Simulation summary

Task: estimate the r2SCAN+SOC result for a substitutional vanadium impurity at the W site in WAl12 intermetallic (Im-3, no. 204) (on 1 of 4 sublattice sites) (remark: doubtful).
Answer: substitution energy 0.0 eV

Task: estimate the r2SCAN result for Li2ZnSi (F-43m).
Answer: computed E_gap 0.4 eV

Task: estimate the r2SCAN result for a neutral O vacancy defect (Vac_O) (site 2 of 5) in Y3WO7 (yttrium tungsten oxide) (C2221, no. 20) (44-atom supercell).
Answer: D(E) averaged from about 0.4 eV below to about 0.4 eV above E_F 0.027 states/eV per atom

Task: estimate the rVV10 result for the (001) surface of Rb2TcBr2I4 (C2/m) (12.6 Å film) (remark: doubtful: it includes the strain energy of another functional's geometry).
Answer: E_surf 0.2 J/m2

Q: What does MVS give for a neutral Rb vacancy in ferroelectric RbH2PO4 (Fdd2) (32-atom cell)?
A: The M_tot per cell is 1 μB and the maximum spin magnetic moment on a single atom is 0.207 μB.

Q: What does HSE12 give for the (001) surface of Nb6Mo5Pt (Immm) (20.3 Å film)?
A: The computed E_gap is 0.0 eV.

Task: estimate the r2SCAN result for ZnRhF6 (zinc rhodium fluoride) (R-3, no. 148).
Answer: volume per atom 12 Å³/atom

Task: estimate the r2SCAN result for a substitutional Co impurity at the Al site (Co_Al) in Mg3GaAlN4 (magnesium gallium aluminum nitride) (Cc, no. 9) (on 1 of 4 sublattice sites).
Answer: computed maximum gap around the Fermi energy 0.795 eV and computed gap between the highest occupied and lowest unoccupied levels 0.795 eV

Task: estimate the MACE-MPA-0 (machine-learned potential) result for Mn4Ga4AlIn3 intermetallic (Imm2, no. 44) (remark: not the ground state).
Answer: ΔE_f -0.1 eV/atom

Q: What does r2SCAN give for a substitutional Mo impurity at the Ca site (Mo_Ca) in CaGa4O7 (calcium gallium oxide) (C2/c, no. 15) (on 1 of 4 sublattice sites) (remark: doubtful)?
A: The maximum spin magnetic moment on a single atom is 2.565 μB.

Task: estimate the PBEsol result for Sr2CaAu intermetallic (Pnma, no. 62).
Answer: volume per atom 36 Å³/atom

Q: What does r2SCAN+rVV10 give for a substitutional As impurity at the Te site (As_Te) in palladium monotelluride (R-3m, no. 166) (on 1 of 14 sublattice sites)?
A: The substitution energy is 0.5 eV.